Calculated properties

Crystal	Space group	Case	Functional	Result
α-lithium iodate	-	-	r2SCAN	nearest neighbours (I–O) 1.81 Å; nearest neighbours (Li–O) 2.07 Å
Ag3TaS4	P-43m	at 300 K	r2SCAN+rVV10	frequency below which heat is carried (50%) 20 cm-1; frequency below which heat is carried (90%) 44 cm-1
rock-salt ThC	Fm-3m	-	r2SCAN	nearest neighbours (Th–C) 2.68 Å
LaInO$_{3}$ (lanthanum indium oxide)	P6$_{3}$cm	-	r2SCAN	mean phonon frequency (La) 142 cm-1; mean phonon frequency (In) 167 cm-1; mean phonon frequency (O) 376 cm-1